Computed values

[PBE] CdMgMo2O8 in #3 (remark: doubtful): hole effective mass mh* harmonically averaged over directions = 1.794 m_e
[PBE] HfPtGe2 in #31, (100) surface plane, thickness t = 7.7 Å: ⟨dNN⟩ = 2.616 Å, extent of the slab's atomic coordinates along the surface normal = 6.190 Å, min. internuclear distance = 2.457 Å
[PBE] tau-Ni23B6, Ni-site Pd (Pd_Ni) (next to 4 Ni), 1 in every 23 substituted: highest spin magnetic moment among all atomic sites = 0.460 μB
[r2SCAN] Te11Se in C2 (remark: doubtful: it includes the strain energy of another functional's geometry): formation energy = 0.04 eV/atom